Al2 Pt3 Sr1 (P6/mmm)
functional: DFT-r2SCAN
density of states within about 0.4 eV of the Fermi energy: 0.295 states/eV per atom

(100)-oriented Ca1 Mg1 P1 surface (I4/mmm), 10.2 Å thick film
functional: DFT-r2SCAN
mean NN distance: 2.797 Å
z_max − z_min of the slab's atomic positions: 8.730 Å
shortest interatomic distance: 2.633 Å

Ba2 Si1 (P31m), gallium atom occupying a silicon lattice site (3-fold site), 1/9 substitution
functional: r2SCAN+D3(BJ)
M_tot per cell: 1 Bohr magnetons
maximum site-projected spin moment: 0.335 Bohr magnetons

Cd1 Fe2 O4 (I4_1/amd), neutral interstitial oxygen, 28-site supercell, all Δμ = 0 relative to the elemental phases
functional: MS-B86bl
remark: doubtful: it includes the strain energy of another functional's geometry
E_form: 1.78 eV